Relaxed structures from a DFT study of these cases:
- tris(cyclopentadienyl)lanthanum adsorbed on a full inhibitor layer of aniline (bound by aniline → C6H6N* + ½ H2; 4.5 per nm²) on bare TiN(100)
- the reaction LaCp3 → C15H14La* + H* (by C-H scission, on the surface's metal atoms; LaCp3 = tris(cyclopentadienyl)lanthanum) at a full inhibitor layer of aniline (bound by aniline → C6H6N* + ½ H2; 4.5 per nm²) on bare TiN(100)
- the reaction [C6H6N]* + LaCp3 → C5H5* + [C6H6N]La(C5H5)2 (LaCp3 = tris(cyclopentadienyl)lanthanum) at a full inhibitor layer of aniline (bound by aniline → C6H6N* + ½ H2; 4.5 per nm²) on bare TiN(100)
- the reaction LaCp3 → La(C5H5)2* + C5H5* (LaCp3 = tris(cyclopentadienyl)lanthanum) at a full inhibitor layer of aniline (bound by aniline → C6H6N* + ½ H2; 4.5 per nm²) on bare TiN(100)
- tris(cyclopentadienyl)lanthanum adsorbed on a full inhibitor layer of aniline (bound by aniline → C6H6N* + ½ H2; 4.5 per nm²), less one molecule per cell, on bare TiN(100)
- the reaction LaCp3 → C15H14La* + H* (by C-H scission, on the surface's metal atoms; LaCp3 = tris(cyclopentadienyl)lanthanum) at a full inhibitor layer of aniline (bound by aniline → C6H6N* + ½ H2; 4.5 per nm²), less one molecule per cell, on bare TiN(100)
- the reaction [C6H5N]H* + LaCp3 → [C6H5N]La(C5H5)2* + CpH (LaCp3 = tris(cyclopentadienyl)lanthanum) at a full inhibitor layer of aniline (bound by aniline → C6H6N* + ½ H2; 4.5 per nm²), less one molecule per cell, on bare TiN(100)
- the reaction LaCp3 → La(C5H5)2* + C5H5* (LaCp3 = tris(cyclopentadienyl)lanthanum) at a full inhibitor layer of aniline (bound by aniline → C6H6N* + ½ H2; 4.5 per nm²), less one molecule per cell, on bare TiN(100)

They can include metastable forms and reference structures, such as a clean host or a free molecule. Learned potentials proposed many of the starting structures, and made any amorphous part.

A slab (C57H57LaN87Ti80), relaxed in r2SCAN+rVV10 with the first 80 atoms held:
282
Lattice="13.3585 0 0 0 13.3585 0 0 0 30" pbc="T T F"
N 0 0 6
N 6.679 0 6
Ti 4.676 0.668 6
Ti 11.355 0.668 6
N 2.672 1.336 6
N 9.351 1.336 6
Ti 0.668 2.004 6
Ti 7.347 2.004 6
N 5.343 2.672 6
N 12.023 2.672 6
Ti 3.34 3.34 6
Ti 10.019 3.34 6
N 1.336 4.008 6
N 8.015 4.008 6
Ti 6.011 4.676 6
Ti 12.691 4.676 6
N 4.008 5.343 6
N 10.687 5.343 6
Ti 2.004 6.011 6
Ti 8.683 6.011 6
N 0 6.679 6
N 6.679 6.679 6
Ti 4.676 7.347 6
Ti 11.355 7.347 6
N 2.672 8.015 6
N 9.351 8.015 6
Ti 0.668 8.683 6
Ti 7.347 8.683 6
N 5.343 9.351 6
N 12.023 9.351 6
Ti 3.34 10.019 6
Ti 10.019 10.019 6
N 1.336 10.687 6
N 8.015 10.687 6
Ti 6.011 11.355 6
Ti 12.691 11.355 6
N 4.008 12.023 6
N 10.687 12.023 6
Ti 2.004 12.691 6
Ti 8.683 12.691 6
Ti 0 0 8.112
Ti 6.679 0 8.112
N 4.676 0.668 8.112
N 11.355 0.668 8.112
Ti 2.672 1.336 8.112
Ti 9.351 1.336 8.112
N 0.668 2.004 8.112
N 7.347 2.004 8.112
Ti 5.343 2.672 8.112
Ti 12.023 2.672 8.112
N 3.34 3.34 8.112
N 10.019 3.34 8.112
Ti 1.336 4.008 8.112
Ti 8.015 4.008 8.112
N 6.011 4.676 8.112
N 12.691 4.676 8.112
Ti 4.008 5.343 8.112
Ti 10.687 5.343 8.112
N 2.004 6.011 8.112
N 8.683 6.011 8.112
Ti 0 6.679 8.112
Ti 6.679 6.679 8.112
N 4.676 7.347 8.112
N 11.355 7.347 8.112
Ti 2.672 8.015 8.112
Ti 9.351 8.015 8.112
N 0.668 8.683 8.112
N 7.347 8.683 8.112
Ti 5.343 9.351 8.112
Ti 12.023 9.351 8.112
N 3.34 10.019 8.112
N 10.019 10.019 8.112
Ti 1.336 10.687 8.112
Ti 8.015 10.687 8.112
N 6.011 11.355 8.112
N 12.691 11.355 8.112
Ti 4.008 12.023 8.112
Ti 10.687 12.023 8.112
N 2.004 12.691 8.112
N 8.683 12.691 8.112
N 0 0.004 10.244
Ti 4.663 0.668 10.236
Ti 11.358 0.657 10.245
N 9.351 1.33 10.236
Ti 0.705 2.005 10.227
Ti 7.345 1.986 10.24
N 12.02 2.675 10.24
Ti 3.316 3.324 10.245
Ti 9.98 3.357 10.219
N 1.338 4.009 10.246
Ti 6.054 4.683 10.237
Ti 12.715 4.684 10.229
N 4.007 5.336 10.25
N 10.684 5.345 10.235
Ti 1.965 6.014 10.234
Ti 8.647 6 10.217
Ti 4.698 7.333 10.216
Ti 11.393 7.331 10.215
N 2.679 8.009 10.232
N 9.363 8.011 10.237
Ti 0.675 8.681 10.226
Ti 7.349 8.681 10.212
N 5.338 9.361 10.236
N 12.019 9.354 10.236
Ti 3.303 10.032 10.219
Ti 9.988 10.047 10.221
Ti 12.737 11.346 10.226
Ti 6.059 11.373 10.233
N 4.014 12.02 10.248
N 10.693 12.024 10.247
Ti 1.994 12.704 10.232
Ti 8.652 12.684 10.22
N 6.67 0.004 10.266
N 2.676 1.333 10.258
N 5.34 2.676 10.253
N 8.012 3.998 10.261
N 0.002 6.683 10.258
N 6.679 6.682 10.257
N 1.339 10.686 10.253
N 8.016 10.685 10.251
Ti 9.345 1.332 12.234
Ti 5.342 2.661 12.245
Ti 12.011 2.666 12.213
Ti 4.015 5.357 12.226
Ti 10.695 5.357 12.235
Ti 2.658 8.017 12.225
Ti 9.361 8.014 12.214
Ti 5.35 9.341 12.211
Ti 12.043 9.351 12.22
Ti 3.987 12.028 12.239
Ti 10.695 12.032 12.245
N 4.637 0.668 12.34
N 0.647 2.016 12.293
N 7.345 1.996 12.335
N 10.036 3.335 12.33
Ti 1.316 4.028 12.341
N 8.701 6.018 12.31
N 4.654 7.349 12.327
N 11.347 7.358 12.319
N 0.677 8.694 12.314
N 7.359 8.688 12.267
N 3.359 10.012 12.334
N 10.03 10.006 12.32
N 2.009 12.665 12.295
N 8.704 12.691 12.326
Ti 0.009 13.348 12.275
N 11.355 0.673 12.393
N 3.349 3.341 12.391
N 6.009 4.687 12.375
N 12.674 4.667 12.353
N 2.013 6.021 12.37
N 6.012 11.346 12.362
N 12.687 11.353 12.365
Ti 2.654 1.339 12.528
Ti 8.049 4.003 12.515
Ti 6.677 6.69 12.47
Ti 13.329 6.668 12.517
Ti 1.359 10.672 12.541
Ti 8.053 10.669 12.522
Ti 6.658 13.332 12.542
H 10.754 10.705 14.345
H 13.188 0.838 14.393
H 9.732 1.794 14.36
N 6.769 7.136 14.43
H 3.08 8.562 14.372
N 6.573 0.158 14.504
N 8.132 3.977 14.506
H 10.901 5.429 14.483
N 13.229 6.825 14.488
N 8.072 10.592 14.499
N 1.422 10.687 14.527
C 2.077 1.127 14.589
H 1.794 2.862 14.583
N 1.535 3.9 14.636
H 7.304 7.988 14.579
H 5.08 11.26 14.618
H 7.126 0.966 14.786
H 2.411 4.397 14.786
H 5.299 4.942 14.786
C 0.76 0.656 14.935
H 7.626 4.778 14.875
H 0.697 7.289 14.864
H 7.123 10.642 14.866
H 1.028 11.556 14.894
H 12.487 2.793 15.086
C 10.982 6.225 15.227
C 9.282 1.987 15.332
C 10.348 10.844 15.34
C 12.201 6.911 15.393
C 2.636 8.739 15.35
C 8.529 3.165 15.532
C 8.956 10.765 15.536
C 6.291 6.67 15.617
C 1.838 9.886 15.551
C 5.264 11.746 15.573
C 6.014 12.94 15.614
C 2.858 0.876 15.747
C 5.515 5.494 15.698
H 3.918 1.07 15.839
C 0.707 4.102 15.759
C 12.831 3.446 15.879
H 9.009 5.867 15.95
C 9.935 6.394 16.12
C 0.757 0.114 16.228
H 10.091 0.183 16.152
H 3.69 7.089 16.203
H 12.287 10.989 16.205
C 9.559 1.105 16.368
C 3.038 7.931 16.405
C 11.222 10.986 16.407
C 12.336 7.694 16.556
C 2.072 0.256 16.748
H 2.07 5.452 16.717
H 13.276 8.207 16.724
H 4.256 10.22 16.675
C 4.791 11.157 16.737
H 13.261 13.02 16.712
C 1.123 4.932 16.802
C 6.593 7.342 16.822
H 7.176 8.258 16.772
C 6.181 0.185 16.878
H 6.715 1.126 16.93
C 8.19 3.466 16.874
C 5.115 4.997 16.929
C 1.501 10.176 16.895
C 8.49 10.867 16.865
C 12.033 3.638 17.001
H 4.557 4.068 16.959
H 11.074 3.138 17.064
H 7.654 4.384 17.084
H 7.423 10.83 17.052
H 0.926 11.069 17.093
C 10.081 7.2 17.244
C 11.303 7.825 17.464
C 9.15 1.393 17.665
C 2.666 8.224 17.712
C 10.745 11.074 17.708
H 2.466 13.156 17.653
C 8.497 2.6 17.908
C 0.317 5.14 17.916
H 9.259 7.32 17.938
C 1.903 9.368 17.943
C 9.369 11.022 17.921
H 11.502 0.267 17.998
C 12.453 4.48 18.034
C 6.191 6.833 18.04
C 5.007 11.747 17.978
C 5.694 12.959 18.032
H 4.313 2.287 18.113
C 5.46 5.647 18.112
H 11.446 8.442 18.344
H 9.335 0.691 18.466
La 0.952 2.111 18.542
H 3.003 7.598 18.53
H 11.424 11.169 18.544
H 3.148 4.677 18.61
H 0.648 5.826 18.686
C 12.051 0.487 18.897
H 8.191 2.859 18.917
H 11.808 4.661 18.884
H 8.974 11.098 18.929
H 4.639 11.271 18.879
H 5.864 0.095 18.983
C 3.688 2.547 18.956
H 6.455 7.36 18.95
H 1.619 9.636 18.955
H 0.18 12.183 18.997
H 5.183 5.232 19.07
C 3.078 3.79 19.215
C 13.124 13.088 19.421
H 11.057 2.324 19.64
C 11.826 1.574 19.761
C 3.324 1.663 20.001
H 3.634 0.631 20.091
C 2.342 3.68 20.418
C 0.199 0.349 20.608
C 12.766 1.502 20.813
C 2.519 2.374 20.913
H 1.78 4.471 20.897
H 0.995 -0.001 21.247
H 12.845 2.188 21.644
H 2.103 1.986 21.829
